{"compound": "NiSi", "space_group": "Pnma, No. 62", "system": "structure type MnP, lattice parameters b < a < c, [001] tensile test under uniaxial stress conditions", "method": "r2SCAN meta-GGA", "distance between the Ni-Ni neighbours that the load stretches most (at 17.5% tensile strain) [Å]": 3.630}